{"compound": "Hf₀.₅Zr₀.₅O₂ (polar orthorhombic Pca2₁) doped with Sc on 6.25% of the cation sublattice and charge-balanced by vacancies on 1.56% of O sites", "system": "(111) film with εxx = εyy = -3% in the film plane, one Hf₁₅Zr₁₅Sc₂O₆₃ SQS supercell, all polar units switched together via the tetragonal phase", "method": "r2SCAN", "remark": "not checked against measurements; probably an upper bound", "ferroelectric switching barrier [meV per formula unit]": 20.8}
{"compound": "(Zn, Zr)-codoped w-AlN with Zn on 12.5% and Zr on 12.5% of cation sites", "system": "unstressed, one Al₃₆Zn₆Zr₆N₄₈ SQS, +P to −P along the lowest unconstrained path located, 48 f.u. switched", "method": "r2SCAN", "remark": "not checked against measurements", "ferroelectric switching barrier [meV per formula unit]": 70.5}